{"compound": "half-Heusler NiSbZn (111)", "system": "nonmagnetic calculation", "method": "DFT (PBE)", "surface energy [J/m²]": 0.81}
{"compound": "Al₃AsLi₂O₈ (112̄3)", "space_group": "#166", "method": "DFT (r2SCAN)", "remark": "may be polar", "surface energy [J/m²]": 1.70}
{"compound": "CaPtZn", "space_group": "Pnma", "system": "(112) surface", "method": "DFT (r2SCAN)", "surface energy [J/m²]": 1.01}
{"compound": "CuN3", "space_group": "Cmcm", "system": "(001) surface", "method": "r2SCAN+rVV10", "surface energy [J/m²]": 0.25}
{"compound": "PtY (211)", "space_group": "#221", "method": "DFT (PBE)", "surface energy [J/m²]": 1.09}
{"compound": "Ac₂Ag₅RbSn (0001)", "space_group": "#187", "system": "alternative termination", "method": "DFT (r2SCAN)", "surface energy [J/m²]": 0.37}
{"compound": "Al₃Ir₄Pt₂Zr (100)", "space_group": "#123", "method": "DFT (r2SCAN)", "surface energy [J/m²]": 2.40}
{"compound": "Cu₂GeI₄ (111̄)", "space_group": "#10", "method": "optB86b-vdW", "surface energy [J/m²]": 0.24}
{"compound": "Ni₂P (331)", "space_group": "#225", "system": "nonmagnetic calculation", "method": "DFT (PBE)", "surface energy [J/m²]": 1.26}
{"compound": "NaPt₃Zr₂ (010)", "space_group": "#63", "method": "r2SCAN+rVV10", "surface energy [J/m²]": 0.45}
{"compound": "CaSn₃ (221)", "space_group": "#221", "method": "r2SCAN+rVV10", "surface energy [J/m²]": 0.69}
{"compound": "ORa₃Si (120)", "space_group": "#62", "method": "r2SCAN+rVV10", "surface energy [J/m²]": 0.62}
{"compound": "BMoSi (010)", "space_group": "#63", "method": "DFT (PBE)", "surface energy [J/m²]": 1.60}
{"compound": "SnTh (100)", "space_group": "#225", "method": "DFT (PBE)", "surface energy [J/m²]": 0.73}
{"compound": "RaAuBi", "space_group": "P63/mmc", "system": "(10-12) surface", "method": "r2SCAN+rVV10", "surface energy [J/m²]": 0.63}
{"compound": "RaNiSi", "space_group": "C2/m", "system": "(130) surface, no spin", "method": "DFT (r2SCAN)", "surface energy [J/m²]": 0.70}
{"compound": "Nb3S4", "space_group": "P63/m", "system": "(11-20) surface", "method": "DFT (PBE)", "surface energy [J/m²]": 0.85}
{"compound": "C₃FeKN₃ (111)", "space_group": "#225", "system": "nonmagnetic calculation", "method": "r2SCAN+rVV10", "surface energy [J/m²]": 1.16}
{"compound": "BaCuPt (101̄3)", "space_group": "#194", "method": "DFT (r2SCAN)", "surface energy [J/m²]": 0.82}
{"compound": "Bi₂Pt₃Se₂ (310)", "space_group": "#199", "method": "DFT (r2SCAN)", "remark": "perhaps lowered by a distortion", "surface energy [J/m²]": 0.61}
{"compound": "AcPt2Si2", "space_group": "P4/nmm", "system": "(112) surface", "method": "DFT (r2SCAN)", "surface energy [J/m²]": 1.14}
{"compound": "AuInSr (100)", "space_group": "#62", "method": "r2SCAN+rVV10", "surface energy [J/m²]": 0.98}
{"compound": "H₂N₂Th (100)", "space_group": "#4", "method": "r2SCAN+rVV10", "surface energy [J/m²]": 0.67}
{"compound": "Au₉Cs₂Cu₆ (001)", "space_group": "#123", "method": "DFT (PBE)", "surface energy [J/m²]": 0.22}
{"compound": "BaGa₂Ir₂ (102)", "space_group": "#129", "method": "DFT (PBE)", "surface energy [J/m²]": 0.89}
{"compound": "La₃Pd₄ (101̄1)", "space_group": "#148", "method": "r2SCAN+rVV10", "surface energy [J/m²]": 1.31}
{"compound": "AuSiY (0001)", "space_group": "#194", "method": "DFT (r2SCAN)", "surface energy [J/m²]": 1.54}
{"compound": "BeIn₂S₄ (001)", "space_group": "#11", "method": "r2SCAN+rVV10", "surface energy [J/m²]": 0.16}
{"compound": "Au₅Ga (101̄3)", "space_group": "#193", "method": "DFT (r2SCAN)", "surface energy [J/m²]": 0.77}
{"compound": "LiPaRh2", "space_group": "Fm-3m", "system": "(211) surface", "method": "DFT (r2SCAN)", "surface energy [J/m²]": 1.18}
{"compound": "CsPt2Sn", "space_group": "R-3m", "system": "(0001) surface, another cut", "method": "DFT (PBE)", "surface energy [J/m²]": 0.42}
{"compound": "GaGeLi (101̄0)", "space_group": "#186", "method": "DFT (PBE)", "surface energy [J/m²]": 0.61}